First-principles data

Q: What does transition-state theory on ωB97M-V//r2SCAN+rVV10 give for the reaction [C4H10N]* + HfCl4 → Cl* + [C4H10N]HfCl3 at a full inhibitor layer of butylamine (bound by BuNH2 + OH* → C4H10N* + H2O; 4.2 per nm²) on amorphous HfO2 with 6.7 OH per nm² (1.19 nm² cell, gas at 10 Pa) (remark: not checked against measurements; one patch of a glass that a learned potential made; with estimated vibrations)?
A: The log10 of the net rate per site in s⁻¹, ignoring competing reactions (150 °C) is -1.1, the log10 of the net rate per site in s⁻¹, ignoring competing reactions (250 °C) is -1.2 and the log10 of the net rate per site in s⁻¹, ignoring competing reactions (350 °C) is -1.2.

Task: estimate the transition-state theory on r2SCAN+rVV10 result for the reaction Hf(NO3)4 → HfN4O12* (with its ring open) at a full inhibitor layer of acetylacetone (enol) (bound by Hacac → C5H7O2* + ½ H2; 2.5 per nm²), less one molecule per cell, on Ru (0001), bare (1.57 nm² cell, gas at 10 Pa) (remark: not checked against measurements; other bonds change too; with estimated vibrations).
Answer: log10 of the net rate per site in s⁻¹, ignoring competing reactions (150 °C) 4.1, log10 of the net rate per site in s⁻¹, ignoring competing reactions (250 °C) 4.0 and log10 of the net rate per site in s⁻¹, ignoring competing reactions (350 °C) 4.0

Task: estimate the transition-state theory on HSE06-D3(BJ)//r2SCAN+rVV10 result for the reaction O-H* + RuO4 → O-RuO3(OH)* at a full inhibitor layer of octylphosphonic acid (bound by OctPO3H2 + OH* → PC8H18O3* + H2O; 4.1 per nm²), less one molecule per cell, on amorphous SiO₂ surface with an OH density of 4.1 nm⁻² (1.45 nm² cell, gas at 10 Pa) (remark: not checked against measurements; an unconfirmed saddle; one patch of a glass that a learned potential made; the product can fall back, so it assumes a further step that takes 1 s; the reference layer relaxed to a lower form; the slab has a lower form; with estimated vibrations).
Answer: log10 of the net rate per site in s⁻¹, ignoring competing reactions (150 °C) -22.7, log10 of the net rate per site in s⁻¹, ignoring competing reactions (250 °C) -20.7 and log10 of the net rate per site in s⁻¹, ignoring competing reactions (350 °C) -19.3

Q: What does transition-state theory on optB88-vdW//r2SCAN+rVV10 give for the reaction Si-H* + HfCl4 → Si-HfCl3* + HCl on β-Si₃N₄(0001) (surface groups per nm²: 6.0 Si-H, 6.0 NH) (1.50 nm² cell, gas at 10 Pa) (remark: r2SCAN+rVV10 missed its lab check on sticking probabilities; with estimated vibrations)?
A: The log10 of the net rate per site in s⁻¹, ignoring competing reactions (150 °C) is -20.5, the log10 of the net rate per site in s⁻¹, ignoring competing reactions (250 °C) is -16.8, the log10 of the net rate per site in s⁻¹, ignoring competing reactions (350 °C) is -14.3 and the log10 of the net rate per site in s⁻¹, ignoring competing reactions (450 °C) is -12.4.

Task: estimate the transition-state theory on optB88-vdW//r2SCAN+rVV10 result for the reaction MoO2Br2 → MoO2Br* + Br* at a full inhibitor layer of bis(dimethylamino)dimethylsilane (bound by SiMe2(NMe2)2 + H* → SiC4H12N* + C2H7N; 1.8 per nm²), less one molecule per cell, on amorphous Al₂O₃ surface with an OH density of 7.2 nm⁻² (1.11 nm² cell, gas at 10 Pa) (remark: not checked against measurements; one patch of a glass that a learned potential made; the product can fall back, so it assumes a further step that takes 1 s; the slab has a lower form; with estimated vibrations).
Answer: log10 of the net rate per site in s⁻¹, ignoring competing reactions (250 °C) -5.0, log10 of the net rate per site in s⁻¹, ignoring competing reactions (400 °C) -7.0 and log10 of the net rate per site in s⁻¹, ignoring competing reactions (550 °C) -8.2

Task: estimate the transition-state theory on r2SCAN+rVV10 result for the reaction Mo(NMe2)4 → C8H23MoN4* + H* (by C-H scission; Mo(NMe2)4 = tetrakis(dimethylamido)molybdenum) at a full inhibitor layer of butanethiol (bound by BuSH → C4H9S* + ½ H2; 5.9 per nm²) on bare Mo(110) (1.54 nm² cell, gas at 10 Pa) (remark: not checked against measurements; a structure isn't fully relaxed; from a constrained structure, not a true saddle; its electronic state is in doubt; the final products' energy is unknown; the inhibitors move aside, over an unknown barrier; with estimated vibrations).
Answer: log10 of the net rate per site in s⁻¹, ignoring competing reactions (150 °C) -78.9, log10 of the net rate per site in s⁻¹, ignoring competing reactions (250 °C) -64.9 and log10 of the net rate per site in s⁻¹, ignoring competing reactions (350 °C) -55.3

Q: What does transition-state theory on optB88-vdW//r2SCAN+rVV10 give for the reaction [C4H7O]* + Mo(cht)(CO)3 → [C4H7O]Mo(cht)(CO)2* + CO (Mo(cht)(CO)3 = tricarbonyl(cycloheptatriene)molybdenum) at a full inhibitor layer of butanal (bound by butanal → C4H7O* + ½ H2; 5.6 per nm²), less one molecule per cell, on bare (100) face of TiN (1.78 nm² cell, gas at 10 Pa) (remark: not checked against measurements; a spectator ligand has slipped on or left its metal; from a constrained structure, not a true saddle; the separated products may be too high; with estimated vibrations)?
A: The log10 of the net rate per site in s⁻¹, ignoring competing reactions (150 °C) is -17.6, the log10 of the net rate per site in s⁻¹, ignoring competing reactions (250 °C) is -14.4 and the log10 of the net rate per site in s⁻¹, ignoring competing reactions (350 °C) is -12.4.

Q: What does transition-state theory on optB88-vdW//r2SCAN+rVV10 give for the reaction HfI4 → HfI3* + I* at a full inhibitor layer of acetic acid (bound by AcOH → C2H3O2* + ½ H2; 7.4 per nm²) on W (110), bare (1.48 nm² cell, gas at 10 Pa) (remark: not checked against measurements; from a constrained structure, not a true saddle; the final products' energy is unknown; with estimated vibrations)?
A: The log10 of the net rate per site in s⁻¹, ignoring competing reactions (150 °C) is -48.8, the log10 of the net rate per site in s⁻¹, ignoring competing reactions (250 °C) is -39.9 and the log10 of the net rate per site in s⁻¹, ignoring competing reactions (350 °C) is -33.8.

Q: What does transition-state theory on rev-vdW-DF2//r2SCAN+rVV10 give for the reaction C11H19O2* + H2O → Hthd + OH* at a full inhibitor layer of 2,2,6,6-tetramethyl-3,5-heptanedione (enol) (bound by Hthd → C11H19O2* + ½ H2; 1.3 per nm²) on Cu (111), bare (1.48 nm² cell, gas at 10 Pa) (remark: r2SCAN+rVV10 missed its lab check on layers' densities and losses; includes a rearrangement of the surface)?
A: The log10 of the net rate per site in s⁻¹, ignoring competing reactions (150 °C) is 1.3, the log10 of the net rate per site in s⁻¹, ignoring competing reactions (250 °C) is 2.1, the log10 of the net rate per site in s⁻¹, ignoring competing reactions (350 °C) is 2.6 and the log10 of the net rate per site in s⁻¹, ignoring competing reactions (450 °C) is 2.8.